Calculated properties

Formula	Symmetry	System	Method	Remark	Isotropic ¹⁷O hyperfine coupling a [MHz]	Axial ¹⁷O hyperfine coupling b (A∥ = a + 2b) [MHz]	Quadrupole coupling eQVzz/h of ¹⁷O [MHz]	Net spin on the atom (in its Voronoi cell) [electrons]
monoclinic zirconium dioxide	P21/c, monoclinic	Ir on the Zr site, charge +3, spin 2, about C1 symmetry, nucleus: O with 1 Ir at 1.98 Å and 3 Zr at 2.21 to 2.46 Å, 1.98 Å from the atom with the most spin	PBEsol on HSE06 geometries	not a gapped ground state in this method	-2.07	-2.93	-4.07	0.157
HfO2	Pca21	Ti on Hf's site, charge -1, spin 1/2, about C1 symmetry, nucleus: O with 2 Hf at 2.02 to 2.10 Å and 1 Ti at 2.10 Å, 2.1 Å from the atom with the most spin	DD-PBE0 on HSE06 geometries	the electron may be partly the host's own	2.92	-1.42	1.51	0.008